DFT results

BaCaMo2O8 (I-4) by DFT-PBEsol -> computed E_g (direct) 3.626 eV
InAl7As7P (Cm, #8), at 6 GPa by DFT-HSE06 -> computed E_g (direct) 1.984 eV
KIBr (Cm) by DFT (LDA) -> computed E_g (direct) 1.338 eV
GaAl4As5 (I-4m2, #119), uniaxially strained by +2% along [110] by DFT-HSE06 -> computed E_g (direct) 2.067 eV, hole effective mass (harmonic mean over directions) 0.241 m_e, E_strain 2.240 meV per atom, uniaxial stress (tension positive) 1.706 GPa
MgGa2SiN4 (I-42m, #121) by DSH -> computed E_g (direct) 4.918 eV
CuAg3Mo2Te8 (F222), +2% biaxial strain in the (010) plane by DFT-HSE06 -> computed E_g (direct) 0.765 eV
Zn2SnSiW2O12 (P-3, #147) by GW (G₀W₀@r2SCAN) -> computed E_g (direct) 4.050 eV
Be2Zn3S5 (R3m, #160) by DFT-r2SCAN -> computed E_g (direct) 3.383 eV